According to harmonic transition-state theory on r²SCAN+rVV10//rev-vdW-DF2, the reaction Ir(C2H4)2(acac)* + O* → Ir(CH3C(O)CC(CH3)O)(C2H4)2* + OH* on Ir(211) precovered with 7.7 O per nm² (1.82 nm² cell, acac: acetylacetonate) (remark: the same calculation in rev-vdW-DF2 missed its lab check on clean surfaces' barriers; the barrier may be too high, as the path starts above the reactants' lowest state; may be too fast, as any rise to the separated fragments isn't counted) has a log10(k_f/s⁻¹) at 200 °C, per site at unit coverages of -10.5, a log10(k_f/s⁻¹) at 300 °C, per site at unit coverages of -6.5 and a log10(k_f/s⁻¹) at 400 °C, per site at unit coverages of -3.7.